First-principles data

According to B2GP-PLYP-D3(BJ)//ωB97X-D3(BJ), the gas-phase dissociative electron attachment e⁻ + InMe(NCO) → In(NCO)⁻ + CH3 (remark: not checked against measurements) has a thermodynamic threshold energy at 0 K of -0.05 eV. At the r²SCAN+rVV10 level, one Kr atom on free-standing monolayer h-BN with a triangular nine-atom hole (six B and three N) whose 9 rim atoms each carry one H (remark: r2SCAN+rVV10 missed its lab check on the few such cases measured) shows an E_TS − E_sheet − E_gas for permeation of 0.154 eV, a physisorption energy E_phys (negative if exothermic) of -0.157 eV and a penetration barrier relative to the physisorption minimum of 0.31 eV.